Calculated properties

When gaseous AlCl2(NSi2H6) (name: dichloro(disilylamido)aluminium) is calculated with B2GP-PLYP-D3(BJ)//ωB97X-D3(BJ) (remark: not checked against measurements), the adiabatic ionization energy is 9.48 eV, the adiabatic electron affinity is 1.13 eV and the anion vertical detachment energy is 2.47 eV.
We ran ωB97M-V//ωB97X-D3(BJ) on gaseous NiCl2(OH2) (name: aquadichloronickel) (remark: not checked against measurements; spin-contaminated) and found that its adiabatic ionization energy is 10.15 eV.
When gaseous VCl2(SMe) (name: dichloro(methanethiolato)vanadium) is calculated with ωB97M-V//ωB97X-D3(BJ) (remark: not checked against measurements), the adiabatic ionization energy (the cation is rearranged) is 8.69 eV.
We ran r2SCAN-D4//ωB97X-D3(BJ) on gaseous c-C5HF7 (name: 1,3,3,4,4,5,5-heptafluorocyclopentene) and found that its adiabatic ionization energy is 10.92 eV.
When gaseous Si3H8 (name: trisilane) is calculated with r2SCAN-D4//ωB97X-D3(BJ), the adiabatic ionization energy is 9.00 eV.
When gaseous GeH(thf) (name: hydrido(tetrahydrofuran)germanium) is calculated with ωB97M-V//ωB97X-D3(BJ) (remark: not checked against measurements), the adiabatic ionization energy is 5.75 eV.
When gaseous GaMe2(CH2tBu) (name: dimethyl(neopentyl)gallium) is calculated with PBE0-D3(BJ)//ωB97X-D3(BJ) (remark: not checked against measurements), the adiabatic ionization energy is 7.86 eV.
When gaseous Si(O)H2 (name: dihydridooxosilicon) is calculated with r2SCAN-D4//ωB97X-D3(BJ) (remark: the ion is at best metastable), the adiabatic ionization energy is 10.40 eV.